Simulation summary

* orthorhombic Pd$_{2}$Pb in Pnma, #62: PET-MAD-S 1.6 (machine-learned potential) cell volume per atom 18 Å^3/atom
* Sr2CuGe2O7 in P-421m: DFT-HSE06 cell volume per atom 15 Å^3/atom